First-principles data

Crystal  Case  Method  Defect bond length d_Si-Ga from a single-k-point calculation in the 64-site supercell [Å]
germanium (Ge)  Si$_\text{Ge}$–Ga$_\text{Ge}$ center, C3v-symmetric defect of charge -1, computed at the measured unit-cell dimensions  HSE06 hybrid DFT  2.390